r2SCAN meta-GGA run on diamond-structure Si (Fd-3m) in which Mn replaces 1.56% of the atoms (N_Mn = 7.7×10²⁰ cm⁻³), periodic array of neutral dopants, at the undoped r2SCAN lattice, a competing form, site symmetry -43m (remark: not checked against measurements) finished: energy relative to the preferred configuration with -43m site symmetry = 1.25 eV, average Mn nearest-neighbor distance = 2.290 Å, off-centre displacement of manganese = 0.00 Å